Relaxed structures from a DFT study of an adlayer of NiCp on Al-terminated Ni2Al3(10-11)

They can include metastable forms and reference structures, such as a clean host or a free molecule. Learned potentials proposed many of the starting structures, and made any amorphous part.

A slab (Al60C25H25Ni35), relaxed in rev-vdW-DF2 with the first 50 atoms held:
145
Lattice="11.7163 0 0 -5.5533 10.3166 0 0 0 27.5" pbc="T T F"
Al 5.361 1.13 6
Al 1.908 3.193 6
Al -1.546 5.256 6
Al 6.716 7.32 6
Al 3.262 9.383 6
Al 2.685 0.572 6.107
Al 8.154 1.882 6.054
Al -0.769 2.635 6.107
Al 4.7 3.946 6.054
Al 7.493 4.698 6.107
Al 1.246 6.009 6.054
Al 4.039 6.762 6.107
Al -2.208 8.072 6.054
Al 0.585 8.825 6.107
Al 6.055 10.136 6.054
Ni 9.837 0.777 7.418
Ni 6.383 2.841 7.418
Ni 2.929 4.904 7.418
Ni -0.524 6.967 7.418
Ni -3.978 9.031 7.418
Ni 7.162 0.221 7.528
Ni 3.708 2.284 7.528
Ni 0.254 4.348 7.528
Ni -3.2 6.411 7.528
Ni 5.063 8.474 7.528
Al 2.598 0.427 8.839
Al -0.856 2.49 8.839
Al 7.407 4.553 8.839
Al 3.953 6.617 8.839
Al 0.499 8.68 8.839
Al 5.391 1.179 8.892
Al 8.184 1.932 8.946
Al 1.937 3.243 8.892
Al 4.73 3.995 8.946
Al -1.517 5.306 8.892
Al 1.276 6.059 8.946
Al 6.746 7.369 8.892
Al -2.178 8.122 8.946
Al 3.292 9.433 8.892
Al 6.085 10.185 8.946
Ni 7.074 0.074 10.257
Ni 3.62 2.138 10.257
Ni 0.166 4.201 10.257
Ni -3.287 6.264 10.257
Ni 4.975 8.328 10.257
Ni 0.945 1.582 10.366
Ni 9.207 3.645 10.366
Ni 5.753 5.708 10.366
Ni 2.299 7.771 10.366
Ni -1.155 9.835 10.366
Al 2.617 0.45 11.695
Al 8.092 1.79 11.668
Al -0.842 2.522 11.706
Al 4.656 3.849 11.675
Al 7.419 4.581 11.724
Al 1.19 5.912 11.661
Al 3.974 6.645 11.718
Al -2.278 7.972 11.671
Al 0.504 8.695 11.691
Al 5.998 10.034 11.652
Al 5.407 1.219 11.804
Al 1.976 3.283 11.769
Al -1.495 5.348 11.782
Al 6.753 7.391 11.836
Al 3.324 9.471 11.759
Ni 9.874 0.866 13.149
Ni 0.851 1.41 13.113
Ni 2.2 7.614 13.114
Ni -1.258 9.661 13.125
Ni 9.109 3.484 13.158
Ni 5.632 5.524 13.193
Ni -0.474 7.045 13.207
Ni -3.919 9.118 13.241
Ni 6.464 2.914 13.285
Ni 2.978 5.005 13.269
Al 2.695 0.571 14.44
Al 5.343 1.127 14.541
Al -0.779 2.562 14.514
Al 1.866 3.183 14.465
Al 4.57 3.725 14.504
Al 7.479 4.739 14.505
Al -1.569 5.242 14.499
Al 1.133 5.82 14.475
Al 4.053 6.811 14.49
Al -2.334 7.874 14.523
Al 0.571 8.837 14.458
Al 3.246 9.369 14.454
Al 5.957 9.976 14.453
Al 8.082 1.698 14.557
Al 6.728 7.319 14.614
Ni 9.826 0.752 15.861
Ni -0.456 7.009 15.881
Ni 3.532 2.127 15.981
Ni -3.232 6.165 16.047
Ni 4.933 8.466 15.989
H 8.368 2.943 16.429
H 2.06 8.213 16.788
H -0.801 3.501 16.938
C 9.013 2.247 17.001
C 1.099 7.832 17.12
H -0.195 9.658 17.103
H 1.416 3.719 17.21
H 6.531 3.724 17.276
C -0.096 8.59 17.283
H 1.192 1.067 17.391
C 2.241 3.038 17.403
H -4.342 9.113 17.368
C 2.116 1.622 17.519
C -1.442 2.817 17.498
C 0.835 6.487 17.529
H 6.413 6.605 17.52
C 6.331 8.845 17.527
H 9.019 4.681 17.559
H 1.575 5.696 17.6
C 5.835 7.516 17.612
C 3.603 3.388 17.672
H 4.024 4.389 17.701
C -1.108 7.709 17.785
C 5.241 9.755 17.756
C 3.392 1.096 17.876
C 8.117 5.216 17.898
C 4.432 7.585 17.872
H 10.886 0.497 17.994
C 4.312 2.181 17.971
C 6.874 4.456 18.007
C -0.522 6.412 17.951
H 3.776 6.735 18.042
C 4.072 8.954 17.969
H 3.607 0.052 18.085
H -2.118 7.99 18.071
H 7.433 1.125 18.157
C 8.408 1.614 18.161
H 3.097 9.353 18.224
H 5.357 2.118 18.265
H -1.006 5.537 18.376
C -1.308 2.494 18.841
C 8.193 5.984 19.133
C 9.255 1.752 19.247
C 6.234 4.805 19.182
H -0.467 2.757 19.483
H 5.282 4.424 19.549
H -2.692 6.594 19.469
C 7.055 5.747 19.879
H 9.084 1.355 20.247
H 6.825 6.188 20.849

A slab (Al60C25H25Ni35), relaxed in rev-vdW-DF2 with the first 50 atoms held:
145
Lattice="11.7163 0 0 -5.5533 10.3166 0 0 0 27.5" pbc="T T F"
Al 5.361 1.13 6
Al 1.908 3.193 6
Al -1.546 5.256 6
Al 6.716 7.32 6
Al 3.262 9.383 6
Al 2.685 0.572 6.107
Al 8.154 1.882 6.054
Al -0.769 2.635 6.107
Al 4.7 3.946 6.054
Al 7.493 4.698 6.107
Al 1.246 6.009 6.054
Al 4.039 6.762 6.107
Al -2.208 8.072 6.054
Al 0.585 8.825 6.107
Al 6.055 10.136 6.054
Ni 9.837 0.777 7.418
Ni 6.383 2.841 7.418
Ni 2.929 4.904 7.418
Ni -0.524 6.967 7.418
Ni -3.978 9.031 7.418
Ni 7.162 0.221 7.528
Ni 3.708 2.284 7.528
Ni 0.254 4.348 7.528
Ni -3.2 6.411 7.528
Ni 5.063 8.474 7.528
Al 2.598 0.427 8.839
Al -0.856 2.49 8.839
Al 7.407 4.553 8.839
Al 3.953 6.617 8.839
Al 0.499 8.68 8.839
Al 5.391 1.179 8.892
Al 8.184 1.932 8.946
Al 1.937 3.243 8.892
Al 4.73 3.995 8.946
Al -1.517 5.306 8.892
Al 1.276 6.059 8.946
Al 6.746 7.369 8.892
Al -2.178 8.122 8.946
Al 3.292 9.433 8.892
Al 6.085 10.185 8.946
Ni 7.074 0.074 10.257
Ni 3.62 2.138 10.257
Ni 0.166 4.201 10.257
Ni -3.287 6.264 10.257
Ni 4.975 8.328 10.257
Ni 0.945 1.582 10.366
Ni 9.207 3.645 10.366
Ni 5.753 5.708 10.366
Ni 2.299 7.771 10.366
Ni -1.155 9.835 10.366
Al 1.212 5.909 11.627
Al -2.277 7.983 11.63
Al 2.593 0.444 11.691
Al 8.098 1.785 11.662
Al -0.829 2.524 11.73
Al 4.634 3.846 11.675
Al 7.413 4.568 11.695
Al 3.983 6.644 11.72
Al 0.519 8.722 11.692
Al 5.996 10.042 11.668
Al 5.407 1.221 11.791
Al -1.488 5.347 11.779
Al 6.753 7.386 11.832
Al 3.325 9.472 11.791
Al 1.95 3.258 11.851
Ni 9.114 3.471 13.121
Ni 2.203 7.612 13.116
Ni -1.276 9.663 13.117
Ni 0.819 1.409 13.202
Ni 6.433 2.937 13.238
Ni 3.004 4.979 13.239
Ni 5.645 5.511 13.178
Ni -0.458 7.086 13.168
Ni -3.947 9.109 13.223
Ni 9.894 0.884 13.259
Al 2.68 0.564 14.416
Al 1.143 5.85 14.377
Al -2.338 7.83 14.413
Al 5.357 1.131 14.509
Al 8.088 1.772 14.517
Al 7.519 4.725 14.452
Al -1.568 5.272 14.476
Al 4.043 6.762 14.486
Al 0.583 8.88 14.458
Al 3.215 9.393 14.509
Al 5.906 9.906 14.499
Al -0.755 2.7 14.555
Al 1.897 3.2 14.642
Al 4.558 3.707 14.566
Al 6.672 7.317 14.605
Ni 7.089 0.268 15.941
Ni 0.171 4.457 15.984
Ni -3.257 6.259 15.967
Ni 3.589 1.967 16.055
Ni 4.867 8.346 16.051
H 1.655 6.99 16.535
H -3.174 9.635 16.641
H 8.942 3.433 16.737
H 6.504 2.4 16.927
C 1.075 6.155 16.93
C 2.81 0.236 17.044
H 9.685 0.556 17.002
H -1.008 6.99 17.038
H 6.232 5.734 17.124
H 2.227 8.928 17.128
H 1.014 1.557 17.341
C 7.392 1.873 17.296
C -0.316 6.18 17.252
H -4.128 8.06 17.328
C 4.275 9.854 17.342
H -0.587 9.985 17.301
C 8.654 2.607 17.386
H 2.665 4.65 17.375
C 3.289 8.82 17.368
C 4.174 0.401 17.453
C 2.078 1.385 17.491
C 1.622 4.94 17.455
C 7.177 5.869 17.653
C -3.801 7.116 17.757
C 3.885 7.654 17.941
C 5.467 9.325 17.916
C -0.631 4.985 17.951
C 4.274 1.642 18.14
C 0.563 4.224 18.087
H 6.386 9.875 18.104
C 2.989 2.234 18.175
H 3.385 6.716 18.162
H -1.611 4.726 18.336
C 5.204 7.989 18.318
C 7.341 1.059 18.503
C 9.313 2.215 18.54
H 5.16 2.057 18.606
H 0.64 3.28 18.614
H 2.762 3.15 18.703
H 6.532 0.401 18.81
C 7.528 5.089 18.794
H 10.285 2.561 18.882
C -3.024 7.047 18.948
H 5.878 7.341 18.862
H 7.143 4.098 19.025
C 8.511 1.255 19.221
H -2.352 7.827 19.306
C 8.435 5.818 19.582
H 8.782 0.743 20.144
H -2.824 5.471 20.508

A slab (Al60C25H25Ni35), relaxed in rev-vdW-DF2 with the first 50 atoms held:
145
Lattice="11.7163 0 0 -5.5533 10.3166 0 0 0 27.5" pbc="T T F"
Al 5.361 1.13 6
Al 1.908 3.193 6
Al -1.546 5.256 6
Al 6.716 7.32 6
Al 3.262 9.383 6
Al 2.685 0.572 6.108
Al 8.154 1.882 6.054
Al -0.769 2.635 6.108
Al 4.7 3.946 6.054
Al 7.493 4.698 6.108
Al 1.246 6.009 6.054
Al 4.039 6.762 6.108
Al -2.208 8.072 6.054
Al 0.585 8.825 6.108
Al 6.055 10.136 6.054
Ni 9.837 0.777 7.418
Ni 6.383 2.841 7.418
Ni 2.929 4.904 7.418
Ni -0.524 6.967 7.418
Ni -3.978 9.031 7.418
Ni 7.162 0.221 7.528
Ni 3.708 2.284 7.528
Ni 0.254 4.348 7.528
Ni -3.2 6.411 7.528
Ni 5.063 8.474 7.528
Al 2.598 0.427 8.839
Al -0.856 2.49 8.839
Al 7.407 4.553 8.839
Al 3.953 6.617 8.839
Al 0.499 8.68 8.839
Al 5.391 1.179 8.892
Al 8.184 1.932 8.946
Al 1.937 3.243 8.892
Al 4.73 3.995 8.946
Al -1.517 5.306 8.892
Al 1.276 6.059 8.946
Al 6.746 7.369 8.892
Al -2.178 8.122 8.946
Al 3.292 9.433 8.892
Al 6.085 10.185 8.946
Ni 7.074 0.074 10.257
Ni 3.62 2.138 10.257
Ni 0.166 4.201 10.257
Ni -3.287 6.264 10.257
Ni 4.975 8.328 10.257
Ni 0.945 1.582 10.366
Ni 9.207 3.645 10.366
Ni 5.753 5.708 10.366
Ni 2.299 7.771 10.366
Ni -1.155 9.835 10.366
Al 6 10.054 11.618
Al 2.618 0.456 11.704
Al 8.081 1.806 11.666
Al -0.854 2.518 11.697
Al 4.644 3.839 11.667
Al 7.435 4.584 11.73
Al 1.186 5.909 11.652
Al 3.973 6.645 11.716
Al 6.787 7.417 11.745
Al -2.241 7.974 11.663
Al 0.518 8.719 11.721
Al 3.31 9.49 11.748
Al 5.406 1.208 11.843
Al 1.961 3.265 11.787
Al -1.508 5.335 11.839
Ni 0.828 1.409 13.131
Ni 5.667 5.535 13.125
Ni 2.195 7.597 13.126
Ni 9.88 0.876 13.206
Ni 9.095 3.469 13.202
Ni 2.973 4.964 13.151
Ni -3.92 9.125 13.211
Ni -1.258 9.671 13.189
Ni 6.432 2.942 13.275
Ni -0.457 7.066 13.259
Al 6.658 7.326 14.426
Al 3.308 9.316 14.43
Al 5.926 9.925 14.37
Al 2.692 0.611 14.464
Al 8.009 1.644 14.495
Al -0.757 2.688 14.476
Al 1.871 3.139 14.511
Al 4.598 3.797 14.529
Al 7.506 4.737 14.526
Al 1.132 5.797 14.481
Al 3.993 6.642 14.515
Al -2.326 7.884 14.477
Al 0.612 8.86 14.499
Al 5.384 1.123 14.632
Al -1.574 5.295 14.621
Ni 2.833 4.849 15.844
Ni 3.611 2.183 16.042
Ni 0.168 4.166 16.038
Ni -3.461 6.489 16.047
H 10.091 1.962 16.124
Ni 1.809 10.232 16.082
H 1.5 7.07 16.348
C -1.045 2.65 16.793
C 1.598 6.139 16.927
H 3.436 8.032 16.904
H -4.415 9.089 16.906
H 10.068 0.141 17.026
H 5.616 7.013 17.194
H 6.16 2.203 17.329
H 8.946 4 17.282
C -4.148 8.107 17.292
C 2.934 8.909 17.293
H -0.811 10.204 17.279
C 3.51 10.206 17.343
H 0.601 1.242 17.356
H -0.586 6.014 17.38
C 6.678 7.002 17.427
C 4.346 0.874 17.493
C 5.099 2.096 17.525
C 0.413 5.655 17.633
C -0.144 1.953 17.695
C 9.787 3.428 17.657
H 3.721 6.322 17.704
C -2.857 7.697 17.749
C 2.722 5.905 17.805
H -1.968 8.32 17.82
C 3.003 1.177 17.853
C 4.21 3.141 17.889
C 1.654 8.965 17.934
H 2.217 0.442 17.993
C 8.133 0.753 17.997
C 7.419 5.906 17.968
C 2.908 2.578 18.072
H 4.488 4.175 18.051
H 0.992 8.128 18.137
H 8.304 1.796 18.233
H 7.014 4.929 18.228
C -2.961 6.345 18.181
H 2.016 3.118 18.364
C 1.472 10.286 18.395
H -2.164 5.758 18.621
C 0.829 5.265 18.933
H 6.188 0.32 18.986
C -0.45 2.31 18.995
C -1.555 3.22 18.97
C 2.216 5.393 19.026
H 0.181 4.915 19.73
H 9.705 3.678 19.849
H 0.072 1.975 19.892
H 2.819 5.133 19.896

A slab (Al60C30H30Ni36), relaxed in rev-vdW-DF2 with the first 50 atoms held:
156
Lattice="11.7163 0 0 -5.5533 10.3166 0 0 0 27.5" pbc="T T F"
Al 5.361 1.13 6
Al 1.908 3.193 6
Al -1.546 5.256 6
Al 6.716 7.32 6
Al 3.262 9.383 6
Al 2.685 0.572 6.107
Al 8.154 1.882 6.054
Al -0.769 2.635 6.107
Al 4.7 3.946 6.054
Al 7.493 4.698 6.107
Al 1.246 6.009 6.054
Al 4.039 6.762 6.107
Al -2.208 8.072 6.054
Al 0.585 8.825 6.107
Al 6.055 10.136 6.054
Ni 9.837 0.777 7.418
Ni 6.383 2.841 7.418
Ni 2.929 4.904 7.418
Ni -0.524 6.967 7.418
Ni -3.978 9.031 7.418
Ni 7.162 0.221 7.528
Ni 3.708 2.284 7.528
Ni 0.254 4.348 7.528
Ni -3.2 6.411 7.528
Ni 5.063 8.474 7.528
Al 2.598 0.427 8.839
Al -0.856 2.49 8.839
Al 7.407 4.553 8.839
Al 3.953 6.617 8.839
Al 0.499 8.68 8.839
Al 5.391 1.179 8.892
Al 8.184 1.932 8.946
Al 1.937 3.243 8.892
Al 4.73 3.995 8.946
Al -1.517 5.306 8.892
Al 1.276 6.059 8.946
Al 6.746 7.369 8.892
Al -2.178 8.122 8.946
Al 3.292 9.433 8.892
Al 6.085 10.185 8.946
Ni 7.074 0.074 10.257
Ni 3.62 2.138 10.257
Ni 0.166 4.201 10.257
Ni -3.287 6.264 10.257
Ni 4.975 8.328 10.257
Ni 0.945 1.582 10.366
Ni 9.207 3.645 10.366
Ni 5.753 5.708 10.366
Ni 2.299 7.771 10.366
Ni -1.155 9.835 10.366
Al 4.643 3.859 11.646
Al -2.236 7.965 11.645
Al 5.992 10.054 11.614
Al 2.614 0.455 11.693
Al 8.094 1.809 11.653
Al -0.851 2.523 11.71
Al 7.44 4.601 11.746
Al 1.18 5.903 11.686
Al 3.978 6.657 11.731
Al 6.787 7.414 11.737
Al 0.516 8.696 11.699
Al 5.414 1.21 11.811
Al 1.956 3.275 11.779
Al -1.502 5.337 11.833
Al 3.295 9.483 11.791
Ni 0.813 1.412 13.133
Ni 9.89 0.867 13.225
Ni 9.108 3.481 13.206
Ni 2.959 4.986 13.152
Ni 5.655 5.53 13.159
Ni -0.441 7.056 13.242
Ni 2.204 7.593 13.169
Ni -3.911 9.114 13.176
Ni -1.258 9.652 13.153
Ni 6.437 2.945 13.27
Al 2.684 0.577 14.446
Al 8.015 1.64 14.438
Al 4.523 3.69 14.419
Al 6.68 7.333 14.411
Al -2.331 7.867 14.439
Al 0.654 8.914 14.442
Al 5.949 9.905 14.354
Al 5.354 1.105 14.548
Al -0.763 2.69 14.514
Al 1.884 3.121 14.475
Al 3.348 9.302 14.535
Al 7.522 4.754 14.55
Al -1.546 5.292 14.624
Al 1.16 5.899 14.644
Al 3.975 6.626 14.582
Ni 2.873 4.76 15.873
Ni 7.386 0.012 16.044
Ni 3.607 2.037 15.995
Ni 0.341 4.12 16.076
Ni -3.452 6.535 16.077
H 10.605 1.649 16.216
H -0.403 7.419 16.208
H 5.265 6.328 16.373
H 5.387 3.79 16.701
C -0.811 2.564 16.784
C 4.384 5.832 16.772
H -1.406 10.012 16.834
H -3.656 9.343 16.939
H 5.18 10.009 16.872
C 4.515 4.385 16.994
H 5.828 7.919 16.995
H 6.219 1.457 17.129
C -0.008 7.109 17.172
H 8.523 1.18 17.267
H 1.274 1.827 17.32
C 6.804 7.522 17.255
C -3.732 8.319 17.297
H 8.84 3.314 17.392
C 4.129 0.596 17.459
H -1.063 5.131 17.474
C 0.36 2.331 17.634
C 8.649 0.144 17.663
C 9.842 3.01 17.702
Ni 1.707 6.06 17.667
C 4.468 9.955 17.698
C 5.362 1.294 17.797
C -0.344 5.863 17.829
C 7.106 6.268 17.891
C 3.643 6.388 17.912
H 1.095 8.916 17.888
C -2.73 7.586 17.978
C 3.656 4.049 18.066
H 6.416 5.455 18.093
C 0.702 7.923 18.077
H -1.755 7.975 18.239
C -3.264 6.316 18.322
H 3.789 7.408 18.269
H 3.505 3.062 18.488
C 3.341 0.61 18.68
C 3.187 5.265 18.692
H 2.368 0.14 18.813
C 0.006 2.616 18.945
H -2.748 5.528 18.86
C -1.367 3.026 18.98
C 4.744 9.46 18.951
C 2.603 10.271 19.024
C 5.292 1.724 19.117
C 0.186 5.932 19.143
C 0.855 7.187 19.284
H 5.678 9.002 19.274
H 7.178 0.264 19.379
H 6.043 2.318 19.639
C 4.047 1.285 19.663
H 2.904 5.289 19.745
H 0.665 2.522 19.808
C 3.579 9.654 19.773
H 9.805 3.32 19.878
H 0.126 5.149 19.894
H 1.41 7.527 20.156
H 3.7 1.48 20.678
H 3.497 9.377 20.825

A slab (Al60C30H30Ni36), relaxed in rev-vdW-DF2 with the first 50 atoms held:
156
Lattice="11.7163 0 0 -5.5533 10.3166 0 0 0 27.5" pbc="T T F"
Al 5.361 1.13 6
Al 1.908 3.193 6
Al -1.546 5.256 6
Al 6.716 7.32 6
Al 3.262 9.383 6
Al 2.685 0.572 6.107
Al 8.154 1.882 6.054
Al -0.769 2.635 6.107
Al 4.7 3.946 6.054
Al 7.493 4.698 6.107
Al 1.246 6.009 6.054
Al 4.039 6.762 6.107
Al -2.208 8.072 6.054
Al 0.585 8.825 6.107
Al 6.055 10.136 6.054
Ni 9.837 0.777 7.418
Ni 6.383 2.841 7.418
Ni 2.929 4.904 7.418
Ni -0.524 6.967 7.418
Ni -3.978 9.031 7.418
Ni 7.162 0.221 7.528
Ni 3.708 2.284 7.528
Ni 0.254 4.348 7.528
Ni -3.2 6.411 7.528
Ni 5.063 8.474 7.528
Al 2.598 0.427 8.839
Al -0.856 2.49 8.839
Al 7.407 4.553 8.839
Al 3.953 6.617 8.839
Al 0.499 8.68 8.839
Al 5.391 1.179 8.892
Al 8.184 1.932 8.946
Al 1.937 3.243 8.892
Al 4.73 3.995 8.946
Al -1.517 5.306 8.892
Al 1.276 6.059 8.946
Al 6.746 7.369 8.892
Al -2.178 8.122 8.946
Al 3.292 9.433 8.892
Al 6.085 10.185 8.946
Ni 7.074 0.074 10.257
Ni 3.62 2.138 10.257
Ni 0.166 4.201 10.257
Ni -3.287 6.264 10.257
Ni 4.975 8.328 10.257
Ni 0.945 1.582 10.366
Ni 9.207 3.645 10.366
Ni 5.753 5.708 10.366
Ni 2.299 7.771 10.366
Ni -1.155 9.835 10.366
Al -2.246 7.978 11.635
Al 6.001 10.054 11.63
Al 2.622 0.458 11.705
Al 8.089 1.796 11.659
Al -0.846 2.508 11.696
Al 4.635 3.855 11.674
Al 7.43 4.592 11.718
Al 1.183 5.9 11.685
Al 3.98 6.674 11.748
Al 6.792 7.424 11.735
Al 0.526 8.734 11.723
Al 5.4 1.216 11.818
Al 1.96 3.274 11.795
Al -1.51 5.333 11.815
Al 3.313 9.48 11.774
Ni 0.845 1.41 13.149
Ni 2.185 7.601 13.138
Ni 9.896 0.867 13.211
Ni 6.429 2.959 13.241
Ni 9.111 3.458 13.166
Ni 2.982 4.983 13.202
Ni 5.65 5.552 13.155
Ni -0.462 7.058 13.158
Ni -3.914 9.134 13.201
Ni -1.267 9.65 13.172
Al 6.679 7.329 14.402
Al -2.323 7.838 14.415
Al 5.933 9.909 14.399
Al 2.724 0.611 14.485
Al 8.019 1.69 14.482
Al -0.726 2.69 14.465
Al 1.926 3.173 14.505
Al 4.608 3.756 14.537
Al 7.535 4.723 14.48
Al 3.288 9.347 14.481
Al 5.391 1.107 14.555
Al -1.529 5.269 14.568
Al 1.135 5.916 14.603
Al 3.961 6.691 14.59
Al 0.548 8.806 14.55
Ni 2.95 4.914 15.949
Ni 7.327 0.016 15.975
H 10.279 1.828 16.049
Ni 0.279 4.138 15.986
Ni -3.401 6.409 15.961
Ni 2.07 7.699 16.002
Ni 3.596 2.148 16.069
H -0.585 8.127 16.417
H -1.795 9.788 16.582
C -0.77 2.442 16.712
H 5.631 7.056 16.668
H 9.54 0.511 16.853
H -0.788 5.577 16.93
H 0.94 0.985 17.035
H 5.896 1.115 17.041
H -4.269 8.989 16.99
C 6.627 6.915 17.072
C 0.182 7.648 17.059
H 4.294 8.277 17.119
C 3.787 0.266 17.332
C -4.13 7.949 17.271
C 3.249 10.25 17.414
C 0.16 1.603 17.475
H 9.252 3.712 17.46
C -0.256 6.322 17.538
H 6.68 4.731 17.65
C 7.177 5.693 17.593
C 5 0.99 17.67
C -1.588 3.123 17.716
C 2.979 3.285 17.845
C 4.215 3.995 17.791
C 1.923 4.266 17.84
C 3.936 5.389 17.797
C 3.644 8.874 17.752
H 5.193 3.538 17.856
C 2.532 5.563 17.882
H 4.657 6.179 17.94
C -2.999 7.381 17.917
C 8.456 6.003 18.125
H 2.057 6.509 18.112
H 2.82 2.281 18.232
H 0.91 4.039 18.166
H -2.118 7.923 18.246
C 0.449 8.39 18.292
H 0.737 9.432 18.338
C 3.043 0.157 18.56
H -2.594 5.319 18.634
C 8.32 0.506 18.651
H -3.472 9.987 18.691
H 7.99 1.535 18.768
C -0.046 1.836 18.816
C -0.164 6.279 18.905
C 4.963 1.304 19.032
C -1.127 2.772 18.966
C 3.39 8.669 19.103
C 0.28 7.563 19.374
H -0.393 5.421 19.537
C 3.753 0.795 19.572
H 0.535 1.413 19.634
H 5.725 1.848 19.587
C 2.837 9.862 19.649
H 3.575 7.753 19.663
H -1.524 3.12 19.92
H 0.453 7.834 20.416
H 3.426 0.905 20.605
H 2.517 9.991 20.683

A slab (Al60C30H30Ni36), relaxed in rev-vdW-DF2 with the first 50 atoms held:
156
Lattice="11.7163 0 0 -5.5533 10.3166 0 0 0 27.5" pbc="T T F"
Al 5.361 1.13 6
Al 1.908 3.193 6
Al -1.546 5.256 6
Al 6.716 7.32 6
Al 3.262 9.383 6
Al 2.685 0.572 6.107
Al 8.154 1.882 6.054
Al -0.769 2.635 6.107
Al 4.7 3.946 6.054
Al 7.493 4.698 6.107
Al 1.246 6.009 6.054
Al 4.039 6.762 6.107
Al -2.208 8.072 6.054
Al 0.585 8.825 6.107
Al 6.055 10.136 6.054
Ni 9.837 0.777 7.418
Ni 6.383 2.841 7.418
Ni 2.929 4.904 7.418
Ni -0.524 6.967 7.418
Ni -3.978 9.031 7.418
Ni 7.162 0.221 7.528
Ni 3.708 2.284 7.528
Ni 0.254 4.348 7.528
Ni -3.2 6.411 7.528
Ni 5.063 8.474 7.528
Al 2.598 0.427 8.839
Al -0.856 2.49 8.839
Al 7.407 4.553 8.839
Al 3.953 6.617 8.839
Al 0.499 8.68 8.839
Al 5.391 1.179 8.892
Al 8.184 1.932 8.946
Al 1.937 3.243 8.892
Al 4.73 3.995 8.946
Al -1.517 5.306 8.892
Al 1.276 6.059 8.946
Al 6.746 7.369 8.892
Al -2.178 8.122 8.946
Al 3.292 9.433 8.892
Al 6.085 10.185 8.946
Ni 7.074 0.074 10.257
Ni 3.62 2.138 10.257
Ni 0.166 4.201 10.257
Ni -3.287 6.264 10.257
Ni 4.975 8.328 10.257
Ni 0.945 1.582 10.366
Ni 9.207 3.645 10.366
Ni 5.753 5.708 10.366
Ni 2.299 7.771 10.366
Ni -1.155 9.835 10.366
Al 1.199 5.933 11.631
Al 2.625 0.463 11.743
Al 8.08 1.804 11.681
Al -0.853 2.493 11.671
Al 1.955 3.303 11.713
Al 4.647 3.847 11.678
Al -1.462 5.353 11.748
Al 3.966 6.65 11.697
Al -2.272 7.972 11.7
Al 3.33 9.491 11.742
Al 6 10.028 11.676
Al 5.409 1.23 11.779
Al 7.445 4.61 11.757
Al 6.762 7.41 11.776
Al 0.532 8.737 11.75
Ni 0.857 1.394 13.105
Ni 5.65 5.574 13.113
Ni 2.212 7.599 13.143
Ni -1.257 9.693 13.126
Ni 9.88 0.902 13.212
Ni 6.435 2.937 13.216
Ni 9.13 3.495 13.186
Ni 2.981 4.98 13.197
Ni -0.463 7.058 13.202
Ni -3.965 9.075 13.268
Al -0.656 2.802 14.396
Al 2.049 3.115 14.362
Al -1.748 5.375 14.429
Al 1.093 5.704 14.394
Al 3.201 9.438 14.419
Al 5.386 1.14 14.479
Al 4.046 6.816 14.47
Al 6.76 7.31 14.538
Al 2.646 0.478 14.621
Al 8.111 1.805 14.588
Al 4.657 3.941 14.599
Al 7.403 4.643 14.613
Al -2.223 8.034 14.608
Al 0.609 8.753 14.607
Al 5.931 10.048 14.567
Ni 0.83 1.61 15.795
Ni -0.462 6.854 15.846
Ni -1.139 9.801 15.878
Ni 7.125 0.211 15.962
Ni 6.329 2.862 15.953
Ni 5.632 5.788 16.015
H 9.546 1.741 16.346
H 3.346 4.221 16.336
H -4.071 7.78 16.359
H 1.565 4.785 16.747
C 8.65 1.396 16.893
C 4.277 4.472 16.875
C 6.857 7.198 16.906
C 0.87 5.596 16.951
H 2.135 7.467 17.008
H 3.72 9.53 17.024
H 4.734 2.312 17.227
C 1.189 6.969 17.207
H 3.312 0.925 17.285
C 8.634 0.018 17.393
H -0.989 4.406 17.385
C -0.492 5.375 17.373
C 5.005 3.344 17.492
H 8.199 5.457 17.47
H 5.568 8.978 17.484
C 3.845 0.071 17.723
H 1.273 0.493 17.734
C 0.856 1.512 17.781
C 7.505 6.226 17.805
H 3.658 6.435 17.799
C 0.045 7.588 17.776
C 6.117 8.097 17.81
C 4.23 5.516 17.865
C -0.985 6.6 17.887
C 8.15 2.226 17.975
H 8.123 3.314 17.967
H 2.759 2.741 18.053
H 0.003 8.614 18.124
H -3.451 8.98 18.073
C 1.71 2.593 18.286
H -1.969 6.78 18.305
C -2.528 9.416 18.438
H 10.503 0.936 18.479
H 5.714 1.114 18.456
C -0.397 1.648 18.517
C 8.139 0.061 18.717
C 4.93 0.399 18.65
C 5.266 3.718 18.836
C 7.865 1.401 19.066
C 4.804 5.012 19.055
C 7.175 6.536 19.105
C 6.326 7.698 19.105
C 0.993 3.329 19.203
C -0.312 2.742 19.349
H 2.465 9.514 19.37
H 5.735 3.085 19.585
H 1.364 4.199 19.746
C -1.971 9.182 19.674
C -0.786 9.988 19.806
H 7.473 1.727 20.028
H -1.089 3.084 20.033
H 4.848 5.546 20
H 7.5 5.992 19.992
H 5.917 8.182 19.992
H -2.364 8.502 20.43
H -0.131 10.012 20.677
